Simulation summary

4H-silicon carbide, C–O complex (C(i)–O(i)), 4H polytype, charge +1, Cs symmetry, local vibrational mode: the 3rd highest of 4
functional: PBEsol at r2SCAN's lattice
ν_harm: 1039 cm-1

electrode reaction [NiF2(H2O)4]⁺ + e⁻ = [NiF2(H2O)4] in aqueous solution
functional: PBE0-D3(BJ)/SMD//B3LYP-D4 with 12 explicit outer waters
remark: the method's mean absolute error on like measurements is 0.19 V
E°_red (vs. SHE): 2.60 V